an Al vacancy near the interface of SiO2 on the polar faces of Al0.25Ga0.75N, 3.9 Å into the Al0.25Ga0.75N from interface 2, the N face, (000-1), of Al0.25Ga0.75N against SiO2, at a site bonded to 4 N by TASK (remark: one site in one model; a broken-symmetry spin state; the same calculation in HSE06 missed its lab check) -> effective correlation energy U (negative for negative-U behavior), charge state 0 1.07 eV
[MoO(C$_{2}$H$_{4}$NO$_{2}$)(OH)$_{2}$(H$_{2}$O)]⁰(aq), octahedral, doublet, ligand bound by 1 amine N and 1 carboxyl O; ligand, in any protonation state: glycinate by ωB97M-V/SMD//B3LYP-D4 with 12 explicit outer waters -> total outer-water charge (IAO) -0.01 e
aqueous cleavage of the Ti-N bond of Ti(OH)3-NHTi(OH)3 (a cluster model of the oxidised surface of a nitride of Ti) by two HF, 3 further explicit waters, etchant at 1 mol/L, its parts already together, a path on which the metal first binds the new group by ωB97M-V/SMD//B3LYP-D4 (remark: this method missed its lab check; includes the metal's uptake of water; the metal may hold too few waters; forms with a further bridge, which can be much lower, were left out) -> electronic energy of the pre-reaction complex with respect to the separated reactants -136.9 kJ mol⁻¹
Si vacancy near the Si$_{3}$N$_{4}$/Si(111) interface, 4.6 Å into the Si from interface 1, at a site bonded to 4 Si by HSE06 (remark: one site in one model; a nearby site is lower; a lower state of another sort isn't counted; this method missed its lab check) -> Fermi energy relative to the Si VBM at which charge states +1 and 0 are equally stable 0.01 eV, energy from the +1/0 defect level up to the conduction band minimum of silicon 1.11 eV, defect level (+1/0) above E$_{V}$ of a-Si$_{3}$N$_{4}$ 1.47 eV, E$_{CBM}$(a-Si$_{3}$N$_{4}$) − ε(+1/0) 2.97 eV, Fermi energy relative to the Si VBM at which charge states 0 and -1 are equally stable 0.80 eV, energy from the 0/-1 defect level up to the conduction band minimum of silicon 0.33 eV
α-cristobalite SiO$_{2}$(101) surface with 4.9 single silanol groups per nm², band of the bend of SH bonded to Mo (one mode per cell) at the reacting site after the step O-MoOCl3* + H2S → O-MoOCl2(SH)* + HCl (earlier: MoOCl4 binds at O-H and loses Cl as HCl), 1.6 nm² cell by PBEsol (remark: not checked against measurements; the product may have lower forms; less sure, as it couples to atoms that were held) -> absolute IR intensity A per cell (E-field perpendicular to the surface) 2.6 km/mol
Br-for-H exchanged 4H-SiC(0001) (9.2 per nm²) starting from one H on every top Si, removal of one surface atom as CBr4(g), 0.98 nm² cell by rev-vdW-DF2//r2SCAN+rVV10 (remark: not checked against measurements; a rebuilt layer, which a real surface needn't reach; an upper bound; on the hexagonally stacked one of this polytype's two terraces) -> lowest-energy removal cost among the sites examined, any ligands taken off the surface 8.90 eV
Al(C$_{2}$H$_{5}$)$_{3}$ on Al/Sc-terminated Al$_{3}$Sc(111) in the presence of preadsorbed N(CH$_{3}$)$_{2}$ (3.4 × 10¹⁴ cm⁻²), 1.16 nm² cell by rev-vdW-DF2 (remark: this method missed its lab check on clean surfaces; it binds differently on the clean surface) -> change in adsorption energy relative to the clean surface (positive = weaker binding) 0.86 eV
Cl added to a Si dangling bond backed by two C and one N, near the interface between nitrided SiO$_{2}$ and the (11-20) face of 4H-SiC, 0.7 Å into the 4H-SiC from interface 1 by r2SCAN (remark: one site in one model; the site was built around H, so may be tight; a lower structure may be missing; includes a wider rearrangement of the stack; not checked against measurements) -> passivation energy (negative if exothermic) relative to molecular Cl$_{2}$, for E$_{F}$ at the 4H-SiC mid-gap -3.37 eV, passivation energy using HCl, liberating 1/2 H$_{2}$, negative when exothermic, with E$_{F}$ at gap centre of 4H-SiC -2.40 eV
InAlP2 (P-4m2) with Ge on 12.5% of the In sites (1.4×10²¹ cm⁻³), ordered alloy, periodic array of neutral dopants, at the undoped r2SCAN lattice, no spin-orbit coupling by r2SCAN (remark: not checked against measurements) -> calculated ΔE$_{g}$ on doping (host-like band edges) -0.043 eV
wurtzite AlN (space group No. 186), Re atom occupying an Al lattice site, net spin 1 μB at charge +3 and 2 μB at charge +2 by HISS + one-dimensional multiphonon theory with HSE06 coupling (remark: other routes probably dominate; the repulsion is overstated; such values missed their lab check badly, and real capture can be far faster) -> hole capture cross section by direct multiphonon emission at room temperature for the defect in charge state +2 2.9e-24 cm²
bixbyite In$_{2}$O$_{3}$, Zn–Zn defect pair (Zn$_{In}$–Zn$_{In}$), charge -1, spin 1/2, on the In site with 6 O at a mean 2.18 Å and the In site with 6 O at a mean 2.19 Å, about C1 symmetry, nucleus: In with 6 O at 2.14 to 2.25 Å, 2.25 Å from the atom with the most spin by r2SCAN on HSE06 geometries (remark: this charge is never the stable one; the isotropic part lacks core polarization) -> isotropic hyperfine coupling constant a$_{iso}$ for ¹¹⁵In -136 MHz, anisotropic ¹¹⁵In hyperfine interaction constant b (A∥ = a + 2b) -2.78 MHz
MoN (space group No. 62), vacancy-assisted Li migration, on Mo's site, paired with a vacancy of Mo, axes b < c < a by RPBE on r2SCAN geometries (remark: not checked against measurements; the perfect host can distort, which makes this less sure; a structure wasn't relaxed in its final electronic state) -> vacancy–solute binding energy, positive for attraction 0.00 eV
ordered Hf$_{0.5}$Zr$_{0.5}$O$_{2}$ (space group No. 7), Y–Ga defect pair (Y$_{Zr}$–Ga$_{Hf}$), polar orthorhombic phase, Hf and Zr in alternate (001) planes, charge -1, spin 1/2, about C1 symmetry, nucleus: O with 2 Hf at 2.03 to 2.23 Å and 1 Zr at 2.18 Å, 2.51 Å from the atom with the most spin by r2SCAN on HSE06 geometries (remark: this charge is never the stable one; in a test radical the isotropic part was over 25% off the all-electron value) -> Fermi contact hyperfine coupling a$_{iso}$ of ¹⁷O -27.0 MHz, anisotropic ¹⁷O hyperfine coupling constant b (A∥ = a + 2b) -22.7 MHz
otherwise clean GaAs(111)A-(2×2), reaction AsH3(g) + Cl* → AsH2* + HCl(g) (exchange with a surface group; the molecule's H atom bonds to the surface group's Cl atom, and the rest of the molecule stays on the surface) at a surface Ga atom, a neighbouring As bears H, 1.66 nm² cell by HSE06-D3(BJ)//r2SCAN+rVV10 (remark: not checked against measurements) -> ΔE$_{ads}$ before reaction (negative if bound) -0.71 eV, reaction energy from separated reactants to separated products 0.88 eV, energy of reaction from isolated reactants to adsorbed products, before any product desorbs 0.39 eV, desorption energy E$_{des}$ (gaseous product) 0.49 eV
hexagonal La$_{2}$O$_{3}$, Zr–F defect pair (Zr$_{La}$–F$_{O}$), in its lowest form at each charge by HSE06 (remark: the supercell may bias an open shell's anisotropy; not checked against measurements) -> CTL (+1/0) referenced to the valence band edge, cell volume changed hydrostatically by -1.5% 4.691 eV, CTL (+1/0) referenced to the valence band edge, cell volume changed hydrostatically by +1.5% 4.658 eV, Fermi level above E$_{V}$ at which the stable charge state changes between +1 and 0, for the lowest-energy defect orientation at -1% strain under uniaxial stress along [100] 4.648 eV, Fermi level above E$_{V}$ at which the stable charge state changes between +1 and 0, for the lowest-energy defect orientation at +1% strain under uniaxial stress along [100] 4.648 eV
bare, unpassivated (-111) surface of the monoclinic polymorph of ZrO$_{2}$, Cl atom (bonded to 2 Zr of the surface) of reacted SOCl2 (split into ClOS (on O and Zr) and Cl (on Zr)), coverage 0.75 per nm² by r2SCAN ΔSCF on r2SCAN+rVV10 geometries (remark: not checked against measurements; other products may be lower) -> chemical shift ΔE$_{b}$ of the chlorine 2p3/2 binding energy relative to chlorine bonded to sulfur in SOCl$_{2}$ vapour -3.10 eV, Cl 2p3/2 BE shift, initial-state part (reference: Cl bonded to S in gas-phase SOCl$_{2}$) -1.65 eV, final-state relaxation contribution to the Cl 2p3/2 chemical shift from chlorine bonded to sulfur in the free SOCl$_{2}$ molecule -1.45 eV
Ge (space group Fd-3m), interstitial Fe at the 90° Shockley partial, Burgers vector 1/6⟨112⟩, line along ⟨110⟩, glide plane (111), core structure: glide set, with the double-period reconstruction, one defect per 16.1 Å of line by r2SCAN (remark: not checked against measurements) -> (+1/0) transition level above the bulk valence band maximum for the defect in bulk material 0.33 eV
bare, unpassivated (-111) surface of the monoclinic polymorph of HfO$_{2}$, S atom (bonded to H and C, and to Hf of the surface; donating an H bond to O) of intact adsorbed BuSH, coverage 0.76 per nm² by HSE06 ΔSCF on r2SCAN+rVV10 geometries (remark: its lab check passed, but had no case like this) -> S 2p3/2 core ionization energy (relative to the vacuum level of the surface with no adsorbate, calibrated using one experimental peak) 168.47 eV
*AlF$_{2}$I → *AlF$_{2}$ + *I on Ni$_{2}$Al$_{3}$(10-11) (Al-terminated) by rev-vdW-DF2 (remark: this method missed its lab check) -> energy barrier for the surface reaction from the adsorbed initial state 0.26 eV, E$_{TS}$ relative to the gas-phase reactant -2.44 eV
the gas-phase dissociative electron attachment e⁻ + La(NEtMe)2(OH) → La(NEtMe)2⁻ + OH by B2GP-PLYP-D3(BJ)//ωB97X-D3(BJ) (remark: not checked against measurements) -> thermochemical threshold E$_{th}$(0 K) 4.67 eV
manganese cluster (n = 3) on a bare InP(110) substrate, lowest form found, unreacted with the surface by r2SCAN+rVV10 (remark: this method missed its lab check; an atom lies within the surface; rests on an intact structure that is metastable against reacting with the surface) -> cohesive energy per atom of the adsorbed cluster, including its bonding to the surface, vs. free atoms (positive = bound) 2.79 eV
the reaction Ru(acac)2(CO)2* → Ru(CH3C(O)CHC(CH2)O)(acac)(CO)2* + H* on Ru(10-15) precovered with 5.9 CO per nm², 1.69 nm² cell, acac: acetylacetonate by optB88-vdW//rev-vdW-DF2 (remark: the same calculation in rev-vdW-DF2 missed its lab check on clean surfaces' barriers; it binds differently on the clean surface) -> TS energy shift, covered minus clean surface, gas-referenced 0.87 eV
amorphous In-Zn oxide (In:Zn = 1:2), O atom (bonded to 2 In and 2 Zn; 3.95 Å from the defect) at an O vacancy holding two H (charge 0; as two H on metals; the missing O was bonded to 2 In and 2 Zn; nearest metals In at 2.1 Å, Zn at 2.2 Å, Zn at 2.4 Å, In at 2.8 Å and Zn at 3.0 Å) by r2SCAN (remark: not checked against measurements; a learned potential made the glass; includes a lasting rearrangement of the glass; with the core hole its sign may differ) -> O 1s binding energy shift in the initial-state approximation, relative to the O mean in the pristine film -0.33 eV, change in the atom's initial-state O 1s binding energy on introducing the defect 0.05 eV
wurtzite ZnO(10-10) fluorinated to 11.9 F/nm², Cl atom (in Cl3Zr; bonded to Zr) of reacted ZrCl4 (split into Cl3F2Zr (with F2 from the slab, on O and Zn) and Cl (on Zn)), coverage 0.75 per nm² by HSE06 ΔSCF on r2SCAN+rVV10 geometries (remark: its lab check passed, but had no case like this; the surface is metastable, as it has a lower form; other products may be lower) -> Cl 2p3/2 core ionization energy (relative to the vacuum level of the surface with no adsorbate, calibrated using one experimental peak) 205.30 eV